Calculations on K3ReO2(CN)4 (#2) with r2SCAN yield an electron density-of-states effective mass of 9.1 m_0, a conduction band effective density of states Nc at 300 K of 6.9e+20 cm^-3, an energy separation between the two lowest conduction bands of 0.00 eV, an effective mass (holes) of 23 m_0, a mh* (DOS) of 19 m_0 and a 300 K effective density of valence-band states NV of 2e+21 cm^-3.